{"compound": "YOBr", "space_group": "P4/nmm", "method": "r2SCAN+rVV10", "mean electron mass [electron masses]": 0.66}
{"compound": "GaF3", "space_group": "Im-3", "method": "r2SCAN shifted to the HSE06 gap", "refractive index at long wavelengths": 1.44, "electronic permittivity": 2.06, "refractive index at 589 nm": 1.44, "Abbe number": 99, "onset of direct absorption at 1 per μm [eV]": 8.06, "theoretical onset above band gap [eV]": 0.41, "experiment": "GaF3 (R-3c): refractive index 1.457 (at 589 nm)"}
{"compound": "Ag2Cu2Cl5", "space_group": "P21/m", "method": "HSE", "theoretical least direct gap [eV]": 1.36}
{"compound": "LaPtZn2Ge", "space_group": "Imm2", "method": "r²SCAN", "electrons per atom (filled shells, La 5d)": 2.4, "band centre from the Fermi level (filled shells, La 5d) [eV]": -2.31, "electrons per atom (filled shells, La 4f)": 0.2, "band centre from the Fermi level (filled shells, La 4f) [eV]": -1.83, "electrons per atom (filled shells, Pt 5d)": 9.1, "band centre from the Fermi level (filled shells, Pt 5d) [eV]": -3.17}